Computed values

Formula, Space group, Case, Theory, Remark, Result
D022 NbPd3, -, -, r²SCAN+rVV10, -, mean density of states in a window of roughly ±0.4 eV centred on EF 0.468 states/eV per atom
Ti2IrPtCu2Al2, P-4m2, -, DFT-HSE06, -, mean density of states in a window of roughly ±0.4 eV centred on EF 0.429 states/eV per atom
Ba2PdAu6Si, R-3m, -, DFT-HSE06, -, mean density of states in a window of roughly ±0.4 eV centred on EF 0.340 states/eV per atom
Ir-Al compound IrAl3, P63/mmc, "Cd on the Ir site, 25% Cd substitution", DFT-HSE06, "doubtful: the cells may differ in a second way, such as a distortion that only some of them made, so their differences needn't come from the stated change", mean density of states in a window of roughly ±0.4 eV centred on EF 0.211 states/eV per atom
barium silver gold antimonide (Ba2AgAuSb2), P-6m2, "Si on the Sb site (next to 3 Ag), 1 out of 8", r²SCAN+SOC, -, mean density of states in a window of roughly ±0.4 eV centred on EF 0.220 states/eV per atom
In3Ga3N4As2, Cm, -, vdW-DF2, -, mean density of states in a window of roughly ±0.4 eV centred on EF 0.087 states/eV per atom
Sn2Si5C, Pm, "Al on the C site, 1 out of 4", HSEsol, -, mean density of states in a window of roughly ±0.4 eV centred on EF 0.122 states/eV per atom
V-Ni compound V3Ni, Pm-3n, -, SOGGA, -, mean density of states in a window of roughly ±0.4 eV centred on EF 1.317 states/eV per atom
Rh4SiP, R-3m, "Sb substituting for P, 1 in 4", DFT-PBEsol, -, mean density of states in a window of roughly ±0.4 eV centred on EF 0.589 states/eV per atom
Si5C, P-4m2, "neutral vacancy on the Si sublattice (site 2 of 6), 48 atoms/cell", DFT-HSE06, doubtful, mean density of states in a window of roughly ±0.4 eV centred on EF 0.092 states/eV per atom
Nb-Au compound Nb3Au2, I4/mmm, -, SG4, -, mean density of states in a window of roughly ±0.4 eV centred on EF 0.650 states/eV per atom
lanthanum bismuth sulfide (La2BiS), R-3m, "Se on the S site, 14.3% Se substitution", DFT-r2SCAN, -, mean density of states in a window of roughly ±0.4 eV centred on EF 0.450 states/eV per atom
TiAu2, I4/mmm, "Fe substituting for Au, 1 in 18", r²SCAN+rVV10, doubtful, mean density of states in a window of roughly ±0.4 eV centred on EF 0.491 states/eV per atom; spin polarisation of the electronic states near the Fermi level 7.56 %; net spin magnetic moment per cell 2.024 μ_B; maximum site-projected spin moment 2.594 μ_B
manganese aluminum boride (Mn3Al2B2), Cmmm, "neutral Al-on-Mn antisite defect (6-fold site), 35 atoms/cell", rMS-RPBEl, -, mean density of states in a window of roughly ±0.4 eV centred on EF 0.468 states/eV per atom; spin polarisation of the electronic states near the Fermi level -25.97 %; net spin magnetic moment per cell 8.531 μ_B; maximum site-projected spin moment 2.064 μ_B
BaPtN, P42/mmc, -, AM05, -, mean density of states in a window of roughly ±0.4 eV centred on EF 0.302 states/eV per atom
Fe-Cu-Al compound FeCu2Al4, I4/mmm, -, HSEsol, -, mean density of states in a window of roughly ±0.4 eV centred on EF 0.343 states/eV per atom
titanium tungsten molybdenum carbide (Ti2WMoC3), P1, "Cr on the Ti site (site 2 of 2), 1 out of 8", BEEF-vdW, -, mean density of states in a window of roughly ±0.4 eV centred on EF 0.395 states/eV per atom
W-Pt-Ni compound WPtNi2, I-4m2, "neutral Ni-on-Pt antisite defect, 36 atoms/cell", DFT-r2SCAN, -, mean density of states in a window of roughly ±0.4 eV centred on EF 0.637 states/eV per atom
Ir-Cu-Zn compound IrCuZn6, Pmm2, "Li on the Zn site (site 1 of 4), 1 out of 24", r²SCAN+SOC, -, mean density of states in a window of roughly ±0.4 eV centred on EF 0.292 states/eV per atom
uranium iron boride (UFe2B6), Immm, "C on the B site (3-fold site), 1 out of 18", DFT-r2SCAN, -, mean density of states in a window of roughly ±0.4 eV centred on EF 0.514 states/eV per atom; spin polarisation of the electronic states near the Fermi level 33.37 %; net spin magnetic moment per cell 6.547 μ_B; maximum site-projected spin moment 1.842 μ_B
europium copper zinc phosphide (Eu3Cu2Zn2P4), P-3m1, "neutral vacancy on the Eu sublattice (next to 3 Cu, 6 P and 3 Zn), 33 atoms/cell", HSE12s, -, mean density of states in a window of roughly ±0.4 eV centred on EF 0.241 states/eV per atom; spin polarisation of the electronic states near the Fermi level 45.85 %; net spin magnetic moment per cell 54.97 μ_B; maximum site-projected spin moment 6.930 μ_B
ordered Sn0.25Ge0.625Si0.125, Pm, "As on the Sn site (next to 2 Ge and 2 Si), 12.5% As substitution", DFT-r2SCAN, -, mean density of states in a window of roughly ±0.4 eV centred on EF 0.172 states/eV per atom
vanadium cobalt nickel silicide (V2CoNi2Si4), P3m1, "Au on the Ni site (next to 2 Si and 6 V), 1 out of 8", AM05, -, mean density of states in a window of roughly ±0.4 eV centred on EF 0.649 states/eV per atom; net spin magnetic moment per cell 0.002 μ_B; maximum site-projected spin moment 0.001 μ_B
yttrium zirconium phosphide (YZrP2), R-3m, -, DFT-PBEsol, -, mean density of states in a window of roughly ±0.4 eV centred on EF 0.357 states/eV per atom
A15 Mo3Ge, Pm-3n, "Co substituting for Ge, 12.5% Co", DFT-PBEsol, -, mean density of states in a window of roughly ±0.4 eV centred on EF 0.572 states/eV per atom
Co-Pd-Ni compound CoPdNi2, Cm, "neutral Co-on-Pd antisite defect, 36 atoms/cell", r²SCAN+rVV10, -, mean density of states in a window of roughly ±0.4 eV centred on EF 1.034 states/eV per atom; spin polarisation of the electronic states near the Fermi level -69.28 %; maximum site-projected spin moment 2.138 μ_B
ordered Sn0.4Ge0.2Si0.4, C2/m, "Al on the Ge site, 1 out of 6", HISS, -, mean density of states in a window of roughly ±0.4 eV centred on EF 0.087 states/eV per atom
Fe-Pt-Ni compound FePt2Ni, P4/mmm, "Cd on the Ni site, 12.5% Cd substitution", optB88-vdW, -, mean density of states in a window of roughly ±0.4 eV centred on EF 1.007 states/eV per atom; spin polarisation of the electronic states near the Fermi level -54.27 %; net spin magnetic moment per cell 36.15 μ_B; maximum site-projected spin moment 3.105 μ_B
Mg-La-Y compound MgLa2Y, C2/m, -, DFT-r2SCAN, -, mean density of states in a window of roughly ±0.4 eV centred on EF 1.185 states/eV per atom
Tb-Zn compound TbZn3, Pnma, -, DFT-r2SCAN, -, mean density of states in a window of roughly ±0.4 eV centred on EF 0.604 states/eV per atom; spin polarisation of the electronic states near the Fermi level -38.81 %; maximum site-projected spin moment 5.933 μ_B
MnP-type WP, Pnma, "B substituting for P, 1 in 16", DFT-PBEsol, -, mean density of states in a window of roughly ±0.4 eV centred on EF 0.439 states/eV per atom
Ti-V-Cr compound TiV4Cr, C2/m, -, DFT-PBEsol, -, mean density of states in a window of roughly ±0.4 eV centred on EF 1.527 states/eV per atom